Calculated properties

intermetallic CuNi₅Al₂ in I4/mmm, #139 by hybrid DFT (HSE06) → density of states within about 0.2 eV of the Fermi level 0.464 states/eV per atom
Ga₄Al₃As₇ (gallium aluminum arsenide) in R3, #146 by GFN1-xTB (tight binding) → elastic Debye temperature 293.6 K
Al₅Ga₃Sb₄As₄ in Cm, #8 by hybrid DFT (HSE06) → theoretical smallest direct gap 0.725 eV, hole mass (harmonic mean over directions) 0.232 m_e
CoGeNi2Si4 in Pmm2 by DFT (PBEsol) → density 5.910 g/cm³, mean distance to the nearest neighbour 2.390 Å, lattice constant a 2.740 Å, lattice constant b 3.339 Å, lattice constant c 11.10 Å, mean distance from the Ge site to its 10 nearest neighbours 2.827 Å
RbYO2 in R-3m by DFT (PBEsol) → static dielectric constant 15.3
AlB2-type PuB₂, uniaxial strain ε = +2% along [0001] by v2-sregTM (remark: not the ground state) → density of states within about 0.2 eV of the Fermi level 1.070 states/eV per atom, mean Fermi velocity 2.000 10⁵ m/s, spin polarisation near the Fermi level 62.16 %, largest spin moment on one atom 3.923 μB
ScAl₆GaAs₈ (scandium aluminum gallium arsenide) in P3m1, #156 by DFT (PBEsol) (remark: doubtful: the cell is unstable against strain in DFT) → elastic constant C11 116.9 GPa, elastic constant C12 47.74 GPa, elastic constant C13 39.36 GPa, elastic constant C33 138.2 GPa, elastic constant C44 -6.95 GPa
Ru3Cu4Co in Amm2 by DFT-LDA (remark: doubtful: the cells may differ in a second way, such as a distortion that only some of them made, so their differences needn't come from the stated change) → density of states within about 0.2 eV of the Fermi level 1.033 states/eV per atom
Li₂BeSiTe₄ in P1, #1 by DFT (PBEsol) → hole mass (harmonic mean over directions) 0.601 m_e, energy relative to the I-4 order 117.2 meV/atom
intermetallic CoAu₄Cu₃ in P3m1, #156 by PET-OMat-S (machine-learned potential) → shear modulus (Hill average) 23.72 GPa, Young's modulus (Hill average) 67.31 GPa, elastic constant C11 172.5 GPa, elastic constant C12 134.4 GPa, elastic constant C13 106.8 GPa, elastic constant C33 200.1 GPa
CSi₇ in P-4m2, #115, uniaxial strain ε = -1.5% along [110] by DFT (r2SCAN) → lattice constant a 3.629 Å, lattice constant c 10.47 Å, density 2.513 g/cm³, mean distance to the nearest neighbour 2.211 Å, shortest distance from C to its first shell of neighbours 2.068 Å, longest distance from C to its first shell of neighbours 2.068 Å
Cu₂Se₃ (copper selenide) in Cmcm, #63 by rev-vdW-DF2 → volume 21.3 Å³ per atom
Sc₃As₂Se in P6₃/mmc, #194, fixed Sc₃As₂Te cell by DFT (r2SCAN) → mean distance to the nearest neighbour 2.762 Å, mean distance from the Se site to its 6 nearest neighbours 2.913 Å
intermetallic AgIr₂Cu₂₁ in P2/m, #10 by DFT (r2SCAN) → volume 12.0 Å³ per atom
La₂PbI₂ (lanthanum lead iodide) in R-3m, #166 by rev-vdW-DF2 → volume 40.1 Å³ per atom
intermetallic CaIr₂Ga₂ in P4/mbm, #127 by rMS-RPBEl → density of states within about 0.2 eV of the Fermi level 0.276 states/eV per atom